DFT results

With r²SCAN+U, we obtain for YCrO<sub>3</sub> (space group No. 62) a mean free path at which the normalized cumulative κ<sub>ph</sub> reaches 0.5 at 300 K in r²SCAN+U BTE calculations of 64.0 nm, a four-phonon contribution to the total scattering rate of heat-carrying phonons at 300 K (BTE, r2SCAN+U) of 5.6 % and a relative increase in r²SCAN+U κ<sub>ph</sub> at T = 300 K with isotope scattering switched off of 0.3 %.

Calculations on alpha-Cu3V2O8 (space group P-1) with r²SCAN+U yield a mean free path at which the normalized cumulative κ<sub>ph</sub> reaches 0.5 at 300 K in r²SCAN+U BTE calculations of 7.0 nm and a four-phonon contribution to the total scattering rate of heat-carrying phonons at 300 K (BTE, r2SCAN+U) of 22.0 %.

Calculations on NbV3O8 (space group Cm) with r²SCAN+U yield a mean free path at which the normalized cumulative κ<sub>ph</sub> reaches 0.5 at 300 K in r²SCAN+U BTE calculations of 36.2 nm and a four-phonon contribution to the total scattering rate of heat-carrying phonons at 300 K (BTE, r2SCAN+U) of 6.9 %.

With r²SCAN+U, we obtain for VO2(M1) (space group P21/c) a mean free path at which the normalized cumulative κ<sub>ph</sub> reaches 0.5 at 300 K in r²SCAN+U BTE calculations of 4.5 nm and a four-phonon contribution to the total scattering rate of heat-carrying phonons at 300 K (BTE, r2SCAN+U) of 11.0 %.

Calculations on InMoO4 (space group Cmmm) with r²SCAN+U yield a mean free path at which the normalized cumulative κ<sub>ph</sub> reaches 0.5 at 300 K in r²SCAN+U BTE calculations of 19.4 nm and a four-phonon contribution to the total scattering rate of heat-carrying phonons at 300 K (BTE, r2SCAN+U) of 10.2 %.

Calculations on hübnerite (manganese tungstate) with r²SCAN+U yield a mean free path at which the normalized cumulative κ<sub>ph</sub> reaches 0.5 at 300 K in r²SCAN+U BTE calculations of 20.7 nm and a four-phonon contribution to the total scattering rate of heat-carrying phonons at 300 K (BTE, r2SCAN+U) of 5.0 %.

Calculations on La<sub>3</sub>VO<sub>6</sub> (space group No. 36) with r²SCAN+U yield a mean free path at which the normalized cumulative κ<sub>ph</sub> reaches 0.5 at 300 K in r²SCAN+U BTE calculations of 34.6 nm and a four-phonon contribution to the total scattering rate of heat-carrying phonons at 300 K (BTE, r2SCAN+U) of 7.8 %.

Calculations on Ni2SiO4 (space group Pnma) with r²SCAN+U yield a mean free path at which the normalized cumulative κ<sub>ph</sub> reaches 0.5 at 300 K in r²SCAN+U BTE calculations of 59.8 nm and a four-phonon contribution to the total scattering rate of heat-carrying phonons at 300 K (BTE, r2SCAN+U) of 3.2 %.

Calculations on AgCrO<sub>4</sub> (space group No. 2) with r²SCAN+U yield a mean free path at which the normalized cumulative κ<sub>ph</sub> reaches 0.5 at 300 K in r²SCAN+U BTE calculations of 12.7 nm, a four-phonon contribution to the total scattering rate of heat-carrying phonons at 300 K (BTE, r2SCAN+U) of 22.2 % and a r2SCAN+U lattice thermal conductivity at 300 K for a grain size of 50 nm, normalized to the bulk value of 76.2 %.

With r²SCAN+U, we obtain for CrVMoO<sub>7</sub> (space group No. 2) a mean free path at which the normalized cumulative κ<sub>ph</sub> reaches 0.5 at 300 K in r²SCAN+U BTE calculations of 6.0 nm, a four-phonon contribution to the total scattering rate of heat-carrying phonons at 300 K (BTE, r2SCAN+U) of 28.9 % and a r2SCAN+U lattice thermal conductivity at 300 K for a grain size of 50 nm, normalized to the bulk value of 79.8 %.

With r²SCAN+U, we obtain for CaCu<sub>2</sub>O<sub>3</sub> (space group No. 59) a mean free path at which the normalized cumulative κ<sub>ph</sub> reaches 0.5 at 300 K in r²SCAN+U BTE calculations of 18.2 nm and a four-phonon contribution to the total scattering rate of heat-carrying phonons at 300 K (BTE, r2SCAN+U) of 6.6 %.

With r²SCAN+U, we obtain for Cd<sub>3</sub>Ni<sub>3</sub>(AsO<sub>4</sub>)<sub>4</sub> (space group No. 14) a mean free path at which the normalized cumulative κ<sub>ph</sub> reaches 0.5 at 300 K in r²SCAN+U BTE calculations of 1.8 nm and a four-phonon contribution to the total scattering rate of heat-carrying phonons at 300 K (BTE, r2SCAN+U) of 28.1 %.

Calculations on Mg<sub>11</sub>Mn<sub>2</sub>O<sub>13</sub> (space group No. 71) with r²SCAN+U yield a mean free path at which the normalized cumulative κ<sub>ph</sub> reaches 0.5 at 300 K in r²SCAN+U BTE calculations of 40.4 nm, a four-phonon contribution to the total scattering rate of heat-carrying phonons at 300 K (BTE, r2SCAN+U) of 6.6 % and a relative increase in r²SCAN+U κ<sub>ph</sub> at T = 300 K with isotope scattering switched off of 4.9 %.

Calculations on CrVO<sub>4</sub>-III with r²SCAN+U yield a mean free path at which the normalized cumulative κ<sub>ph</sub> reaches 0.5 at 300 K in r²SCAN+U BTE calculations of 76.6 nm and a four-phonon contribution to the total scattering rate of heat-carrying phonons at 300 K (BTE, r2SCAN+U) of 3.1 %.

With r²SCAN+U, we obtain for tetragonal PbVO<sub>3</sub> a mean free path at which the normalized cumulative κ<sub>ph</sub> reaches 0.5 at 300 K in r²SCAN+U BTE calculations of 83.8 nm, a four-phonon contribution to the total scattering rate of heat-carrying phonons at 300 K (BTE, r2SCAN+U) of 9.1 % and a relative increase in r²SCAN+U κ<sub>ph</sub> at T = 300 K with isotope scattering switched off of 0.3 %.

With r²SCAN+U, we obtain for CaVP2O7 (space group P-1) a mean free path at which the normalized cumulative κ<sub>ph</sub> reaches 0.5 at 300 K in r²SCAN+U BTE calculations of 8.8 nm and a four-phonon contribution to the total scattering rate of heat-carrying phonons at 300 K (BTE, r2SCAN+U) of 13.8 %.

Calculations on CuMg<sub>4</sub>O<sub>2</sub>(AsO<sub>4</sub>)<sub>2</sub> (space group No. 2) with r²SCAN+U yield a mean free path at which the normalized cumulative κ<sub>ph</sub> reaches 0.5 at 300 K in r²SCAN+U BTE calculations of 55.6 nm and a four-phonon contribution to the total scattering rate of heat-carrying phonons at 300 K (BTE, r2SCAN+U) of 6.2 %.

Calculations on CuGa<sub>5</sub>O<sub>8</sub> (space group No. 216) with r²SCAN+U yield a mean free path at which the normalized cumulative κ<sub>ph</sub> reaches 0.5 at 300 K in r²SCAN+U BTE calculations of 45.1 nm and a four-phonon contribution to the total scattering rate of heat-carrying phonons at 300 K (BTE, r2SCAN+U) of 11.0 %.

With r²SCAN+U, we obtain for ZnCrTi(PO<sub>4</sub>)<sub>3</sub> (space group No. 161) a mean free path at which the normalized cumulative κ<sub>ph</sub> reaches 0.5 at 300 K in r²SCAN+U BTE calculations of 15.6 nm and a four-phonon contribution to the total scattering rate of heat-carrying phonons at 300 K (BTE, r2SCAN+U) of 16.9 %.

Calculations on GaV<sub>3</sub>O<sub>8</sub> (space group No. 8) with r²SCAN+U yield a mean free path at which the normalized cumulative κ<sub>ph</sub> reaches 0.5 at 300 K in r²SCAN+U BTE calculations of 11.4 nm and a four-phonon contribution to the total scattering rate of heat-carrying phonons at 300 K (BTE, r2SCAN+U) of 12.2 %.

Calculations on ZnFe(CO<sub>3</sub>)<sub>2</sub> (space group No. 148) with r²SCAN+U yield a mean free path at which the normalized cumulative κ<sub>ph</sub> reaches 0.5 at 300 K in r²SCAN+U BTE calculations of 14.5 nm and a four-phonon contribution to the total scattering rate of heat-carrying phonons at 300 K (BTE, r2SCAN+U) of 7.5 %.

Calculations on Mn<sub>5</sub>O<sub>8</sub> (space group No. 12) with r²SCAN+U yield a mean free path at which the normalized cumulative κ<sub>ph</sub> reaches 0.5 at 300 K in r²SCAN+U BTE calculations of 50.9 nm and a four-phonon contribution to the total scattering rate of heat-carrying phonons at 300 K (BTE, r2SCAN+U) of 4.8 %.

With r²SCAN+U, we obtain for BaSr<sub>2</sub>Y<sub>2</sub>Cu<sub>2</sub>PtO<sub>10</sub> (space group No. 8) a mean free path at which the normalized cumulative κ<sub>ph</sub> reaches 0.5 at 300 K in r²SCAN+U BTE calculations of 11.8 nm and a four-phonon contribution to the total scattering rate of heat-carrying phonons at 300 K (BTE, r2SCAN+U) of 14.7 %.

With r²SCAN+U, we obtain for ScCrO<sub>4</sub> (space group No. 35) a mean free path at which the normalized cumulative κ<sub>ph</sub> reaches 0.5 at 300 K in r²SCAN+U BTE calculations of 8.8 nm and a four-phonon contribution to the total scattering rate of heat-carrying phonons at 300 K (BTE, r2SCAN+U) of 10.1 %.